ScAl [Pm-3m], Si on Sc's site; r²SCAN (remark: not checked against measurements; may not be converged with the cell's size); solution energy of Si relative to bulk Si and bulk Sc: 1.62 eV
phosphorus diffusion along the (11-21)[1-100] symmetric tilt grain boundary in hexagonal close-packed ruthenium; PBEsol (remark: the same calculation in r2SCAN missed its lab check); E$_{m}$ of the P–vacancy complex on Ru sites, ∥ [1-100]: 1.50 eV; E$_{m}$ of the P–vacancy complex on Ru sites, ∥ [11-2-6]: 1.66 eV; migration energy of the P interstitial or interstitialcy along [1-100]: 1.03 eV; migration energy of the P interstitial or interstitialcy along [11-2-6]: 1.16 eV
monoclinic hafnia, complex of a N atom occupying an O lattice site and the O vacancy (NO–VO), O sites: CN = 3 to Hf, d$_{avg}$ = 2.08 Å, and CN = 3 to Hf, d$_{avg}$ = 2.08 Å, M = 0 μB (q = +3), 1 μB (q = +2), metastable at q = +3; DD-r²SCAN (remark: a lower electronic state was found; one charge is never the lowest (negative U); the carrier changes its orbital on the way; one vibration describes it poorly; from an extrapolated curve; such barriers missed their lab check, and real ones can be far lower); ΔE$_{b}$ for electron capture, q = +3 (classical, from potential energy curves along the configuration coordinate): 0.06 eV
gaseous Mg(OH)(hfac), name: (hexafluoroacetylacetonato)(hydroxo)magnesium; binary-encounter-Bethe (BEB) theory on G0W0 levels//ωB97X-D3(BJ) (remark: this method missed its lab check); peak electron-impact total ionization cross section (TICS): 21.9 Å²
Ti on S's site in free-standing monolayer 1T-HfS2; dielectric-dependent range-separated hybrid r²SCAN (remark: the same atoms are lower as another defect; such values missed their lab check); trap level E$_{t}$ − E$_{v}$ (0/+): 2.31 eV; trap depth E$_{c}$ − E$_{t}$ (0/+): 0.74 eV; ε(+1/0) vs. vacuum: -5.18 eV; trap level E$_{t}$ − E$_{v}$ (-/0): 2.71 eV; trap depth E$_{c}$ − E$_{t}$ (-/0): 0.34 eV; ε(0/-1) vs. vacuum: -4.78 eV
tetragonal BaTiO3 [P4mm], Pt on Ti's site; G0W0@r²SCAN + r²SCAN relaxation energies (remark: the perfect host is probably unstable at 0 K; spin-orbit coupling matters here, and is left out; less sure for a partly filled d or f shell; a charge may not be stable; the host's gap is unsure; not converged with the cell's size; not checked against measurements); trap level E$_{t}$ − E$_{v}$ (0/+): 0.52 eV; trap level E$_{t}$ − E$_{v}$ (-/0): 2.69 eV; trap level E$_{t}$ − E$_{v}$ (2-/-): 2.66 eV
amorphous phase of CaMgSi$_{2}$O$_{6}$, one Ar atom, lowest-energy site in one cell, centered 2.59 Å from the nearest atom of the pristine glass, shortest contact Ar–O 2.83 Å; rev-vdW-DF2 on r²SCAN+rVV10 geometries (remark: not checked against measurements; a learned potential made the glass); binding energy of the dissolved species in the host (free gas as zero, negative if bound): 0.43 eV
indium gallium zinc oxide [R3m], Gd atom occupying a Ga lattice site (GdGa), ordered cell, neutral defect density 1e20 cm⁻³; r²SCAN + T-matrix and Boltzmann transport (remark: this method missed its lab check; the real, disordered material conducts heat much less well); average phonon-defect scattering rate at 0.5 THz due to force-constant changes only: 0.0056 ns⁻¹; average phonon-defect scattering rate at 1 THz due to force-constant changes only: 0.099 ns⁻¹; average phonon-defect scattering rate at 1.5 THz due to force-constant changes only: 0.66 ns⁻¹; average phonon-defect scattering rate at 2 THz due to force-constant changes only: 6.0 ns⁻¹; average phonon-defect scattering rate at 3 THz due to force-constant changes only: 40 ns⁻¹; average phonon-defect scattering rate at 4 THz due to force-constant changes only: 39 ns⁻¹
wurtzite aluminum nitride [P6$_{3}$mc], complex of a B atom occupying an Al lattice site and a Hf atom occupying an Al lattice site (BAl–HfAl), most favourable atomic arrangement for each defect charge; DD-r²SCAN (remark: not checked against measurements); algebraically smallest eigenvalue of P$_{ij}$, the elastic dipole tensor, in the 0 charge state (positive if the crystal expands): -7.5 eV; median of the three elastic dipole tensor eigenvalues for the defect with charge 0 (positive when the crystal tends to expand): -0.7 eV; maximum eigenvalue of the elastic dipole tensor P$_{ij}$ for q = 0 (positive = expansive): 3.6 eV
Ge–Si bond oxidation by aqueous H$_{2}$O$_{2}$/HCl in the GeH(SiH$_{3}$)$_{2}$-SiH$_{3}$ cluster model of SiGe, concerted oxidation pathway, 3 extra explicit waters, 1 mol L⁻¹ pre-associated etchant; LC-ωPBE-D3(BJ)/SMD//B3LYP-D4 (remark: this method missed its lab check; ωB97M-V's barriers for Ge and SiGe are far above those from measured etch rates); free energy of activation ΔG$_{act}$ (25 °C, max. rise from reactants or any prior minimum): 159.2 kJ/mol; common logarithm of the transition-state theory (TST) rate per bond per second with 1 molar pre-associated etchant at 25 °C: -15.1
α-cristobalite SiO2(101) with 4.9 single silanols per nm², band of the Si-O stretch of O bonded to Hf and Si (one mode per cell) at the reacting site after the step O-H* + HfCp(NMe2)3 → O-Hf(NMe2)3* + CpH, 1.6 nm² cell; r²SCAN+rVV10 (remark: such values missed their lab check in r2SCAN+rVV10; the product may have lower forms); harmonic vibrational frequency: 1074 cm-1; harmonic freq. (deuterated, H → D): 1066 cm-1
reaction Ni(CH2CHCH2)Cp(g) + 44/5 O2(g) → Ni(s) + 8 CO2(g) + 17/5 H2(g) + 8/5 H2O(g); CCSD(T) with measured sublimation enthalpies; reaction enthalpy at 298 K: -38.45 eV
F-Si(100)(2×1) with one Si-F bond on each dimer atom, one impact of a neutral 25 eV Ne atom, θ = 0°, impact point 0.1 Å from the uppermost Si atom, impact parameter 0.59 Å to an F at +1.5 Å and 0.10 Å to an Si at 0 Å relative to the top, T$_{s}$ = 0 K, depth positive below the highest host atom, negative above; r²SCAN molecular dynamics (remark: one trajectory, not a mean); increase in potential energy at t = 32.2 fs: 5.80 eV; increase in potential energy at t = 48 fs: 6.71 eV; increase in potential energy at t = 81 fs: 10.98 eV; increase in potential energy at t = 97.9 fs: 11.87 eV; increase in potential energy at t = 119.4 fs: 14.89 eV; increase in potential energy at t = 158.4 fs: 16.18 eV
amorphous In-Zn-O with In:Zn = 1:2, Zn atom (with a share of the trapped electrons; neighbours O at 1.96, 2.02 and 2.06 Å; nearest metal Zn at 2.46 Å; 1.78 Å from the defect) at an O vacancy holding one H (charge -1; as H on metal; the missing O was bonded to 5 Zn; nearest metals Zn at 1.8 Å, Zn at 1.9 Å, Zn at 2.1 Å, Zn at 2.2 Å and Zn at 2.3 Å); LAK on r²SCAN geometries (remark: such values missed their lab check; a learned potential made the glass; it may ionize in a larger cell; metals trap two of the electrons, and in HSE06 such forms are almost never as stable as charge +1); nuclear quadrupole coupling constant C_Q of ⁶⁷Zn: -15.4 MHz; EFG asymmetry parameter η: 0.26
vacant O site near the interface of orthorhombic-phase Hf$_{0.5}$Zr$_{0.5}$O$_{2}$(100) on amorphous Al$_{2}$O$_{3}$, 2.3 Å into the amorphous Al2O3 from interface 1, at a site bonded to 3 Al, Fermi level at the VBM of orthorhombic Hf0.5Zr0.5O2, against O2 molecules; HSE06 (remark: one site in one model; not checked against measurements); ΔE$_{f}$, charge state +1: 2.94 eV; ΔE$_{f}$, charge state 0: 6.52 eV
sapphire (aluminum oxide), complex of a Ga atom occupying an Al lattice site and a La atom occupying an Al lattice site (GaAl–LaAl), charge +1, spin 1/2, about C1 symmetry, nucleus: La with 10 O at 2.14 to 3.04 Å, part of the defect, 4.16 Å from the atom with the most spin; HSE06 (remark: the isotropic part lacks core polarization); ¹³⁹La isotropic hyperfine coupling constant: 34.4 MHz; b(¹³⁹La) (A∥ = a$_{iso}$ + 2b): 39.9 MHz
monoclinic gallium(III) oxide, complex of a Be atom occupying a Ga lattice site and a Zn atom occupying a Ga lattice site (BeGa–ZnGa), most favourable atomic arrangement for each defect charge; HSE06 (remark: not checked against measurements); relaxation volume ΔV$_{rel}$ of the 0 charge state: 1.0 Å3; strain derivative of the formation energy in charge state 0 under tensile biaxial strain in the (001) plane: -41 meV/%; slope of defect formation energy vs. axial tensile strain, uniaxial stress in the [100] direction, q = 0: -27 meV/%
isolated slab with 6 metal-atom layers built from bulk P21/c HfO$_{2}$ in the (-111) orientation, Hf-site Dy doping in the second metal layer, 2 Dy and 1 vacant O site per 44 Å² of film, uncapped; LDA on r²SCAN+rVV10 geometries (remark: the same calculation in r2SCAN+rVV10 missed its lab check; includes a move of the O vacancy to the surface); E(Dy at site) − E(Dy at mid-film), negative if favorable: -0.584 eV per Dy
gaseous Mo(EtCp)2, name: bis(ethylcyclopentadienyl)molybdenum; B2GP-PLYP-D3(BJ)//ωB97X-D3(BJ) (remark: this method's mean absolute error is over its lab check's limit); adiabatic electron affinity EA_ad: 0.79 eV
reaction ScCp2Cl* → Sc(cyclo[CCHCHCHCH])CpCl* + H* on Al/Sc-terminated Al3Sc(111) precovered with 3.4 CH3CH(CH2)CH3 per nm², slab cell with a surface area of 2.03 nm²; harmonic transition-state theory on optB88-vdW//rev-vdW-DF2 (remark: the same calculation in rev-vdW-DF2 missed its lab check on clean surfaces' barriers; may be too fast, as any rise to the separated fragments isn't counted); log10 of the rate constant of the forward reaction in s⁻¹ at 200 °C: -4.1; log10 of the rate constant of the forward reaction in s⁻¹ at 300 °C: -1.4; log10 of the rate constant of the forward reaction in s⁻¹ at 400 °C: 0.6; base-10 logarithm of the reaction probability per incident gas molecule at 300 °C, if not blocked by the layer: -12.4
amorphous In-Ga-O with In:Ga = 1:5, Ga atom (bonded to 4 O; 3.77 Å from the defect) at an O vacancy holding one H (charge -1; as H on metal; the missing O was bonded to 3 Ga; nearest metals Ga at 1.8 Å, Ga at 1.8 Å, Ga at 2.0 Å, Ga at 3.3 Å and Ga at 3.6 Å); HSE06 on r²SCAN geometries (remark: such values missed their lab check; a learned potential made the glass; metals trap two of the electrons, and in HSE06 such forms are almost never as stable as charge +1); ⁷¹Ga QCC (C_Q): 22.5 MHz
isolated Ta adatom on Al(111) under 1.5% biaxial compressive strain; r²SCAN+rVV10; minimum adatom–Al distance at the TS of the lowest-barrier hop: 2.41 angstrom; h$_{TS}$ of the easiest hop (zero at the clean surface's outermost atom): 1.64 angstrom; magnitude of the adatom's Hirshfeld magnetic moment (spin only) at the easiest hop's transition state: 0.97 Bohr magnetons
dimolybdenum carbide [Pbcn], vacancy-mediated vanadium diffusion, on the Mo site, paired with a V_Mo, axes a < c < b; optB86b-vdW on r²SCAN geometries (remark: the same calculation in r2SCAN missed its lab check; a structure wasn't relaxed in its final electronic state); E$_{a}$ for diffusion at constant c$_{v}$: 2.52 eV
HfO$_{2}$ (polar orthorhombic, No. 29) doped with Gd on 6.25% of cation sites and F on 3.12% of anion sites, zero stress, single Hf$_{30}$Gd$_{2}$O$_{62}$F$_{2}$ SQS, lowest-energy unconstrained switching path found, 32 f.u. reversed; r²SCAN (remark: not checked against measurements); ΔE$_{sw}$ (switching barrier): 60.3 meV per formula unit